Computed values

r2SCAN+rVV10 predicts that In2S3 (P61) (at 600 K) has a 50% thermal conductivity accumulation frequency at 100 nm grain size of 28 cm⁻¹ and a 90% thermal conductivity accumulation frequency at 100 nm grain size of 73 cm⁻¹.
DFT (r2SCAN) gives Ba2Ag(PO4)2 (C2/m) (temp. 600 K) a 50% thermal conductivity accumulation frequency at 100 nm grain size of 50 cm⁻¹ and a 90% thermal conductivity accumulation frequency at 100 nm grain size of 194 cm⁻¹.
DFT (r2SCAN) predicts that strontium metaniobate (SrNb2O6) (P2_1/c) (temp. 600 K) has a 50% thermal conductivity accumulation frequency at 100 nm grain size of 76 cm⁻¹ and a 90% thermal conductivity accumulation frequency at 100 nm grain size of 282 cm⁻¹.
DFT (r2SCAN) gives Ba5(PO4)3Br (P63/m) (at 300 K) a 50% thermal conductivity accumulation frequency at 100 nm grain size of 39 cm⁻¹ and a 90% thermal conductivity accumulation frequency at 100 nm grain size of 111 cm⁻¹.
r2SCAN+rVV10 predicts that copper(II) hexafluoroantimonate (CuSb2F12) (P-1) (temp. 300 K) has a 50% thermal conductivity accumulation frequency at 100 nm grain size of 52 cm⁻¹ and a 90% thermal conductivity accumulation frequency at 100 nm grain size of 220 cm⁻¹.
r2SCAN+rVV10 gives Ca2In2S5 (P-3m1) (temp. 600 K) a 50% thermal conductivity accumulation frequency at 100 nm grain size of 69 cm⁻¹ and a 90% thermal conductivity accumulation frequency at 100 nm grain size of 128 cm⁻¹.
r2SCAN+U gives CrVMoO7 (P-1) (temp. 300 K) a 50% thermal conductivity accumulation frequency at 100 nm grain size of 88 cm⁻¹ and a 90% thermal conductivity accumulation frequency at 100 nm grain size of 319 cm⁻¹.
DFT (r2SCAN) predicts that MgZrTeO6 (P-31c) (temp. 300 K) has a 50% thermal conductivity accumulation frequency at 100 nm grain size of 97 cm⁻¹ and a 90% thermal conductivity accumulation frequency at 100 nm grain size of 310 cm⁻¹.
r2SCAN+U predicts that ZnNi4O5 (Immm) (temp. 600 K) has a 50% thermal conductivity accumulation frequency at 100 nm grain size of 114 cm⁻¹ and a 90% thermal conductivity accumulation frequency at 100 nm grain size of 279 cm⁻¹.
DFT (r2SCAN) predicts that CuHg2InS4 (Pmn2_1) (temp. 300 K) has a 50% thermal conductivity accumulation frequency at 100 nm grain size of 49 cm⁻¹ and a 90% thermal conductivity accumulation frequency at 100 nm grain size of 103 cm⁻¹.
r2SCAN+rVV10 gives CrW2Te2Se4 (Pc) (at 300 K) a 50% thermal conductivity accumulation frequency at 100 nm grain size of 73 cm⁻¹ and a 90% thermal conductivity accumulation frequency at 100 nm grain size of 114 cm⁻¹.
DFT (r2SCAN) gives Ba4PtO6 (R-3c) (temp. 600 K) a 50% thermal conductivity accumulation frequency at 100 nm grain size of 57 cm⁻¹ and a 90% thermal conductivity accumulation frequency at 100 nm grain size of 180 cm⁻¹.